Calculated properties

* (100) Ba₂SrBN₃ surface in No. 123, top layer a half-occupied layer of Ba₂N, then SrBN₂: DFT-r2SCAN (remark: The ionisation energy lies outside the usual range, so it may be wrong) bulk CBM minus lowest unoccupied surface-state energy 0.60 eV, direction-averaged surface stress (tensile positive) 0.6 N/m
* Cs6GaSb3 in P21/m, (001) surface, ending in Cs over Cs and Sb: r²SCAN+rVV10 bulk CBM minus lowest unoccupied surface-state energy 0.49 eV, direction-averaged surface stress (tensile positive) 0.5 N/m
* (0001) MgHfO₃ surface in No. 148, top layer Mg, then 3 O: DFT-r2SCAN bulk CBM minus lowest unoccupied surface-state energy 0.38 eV, direction-averaged surface stress (tensile positive) -3.1 N/m
* (001) Sr₃NiScO₆ surface in No. 15, top layer a half-occupied layer of Ni, then O: r²SCAN+U bulk CBM minus lowest unoccupied surface-state energy 0.12 eV, direction-averaged surface stress (tensile positive) -0.1 N/m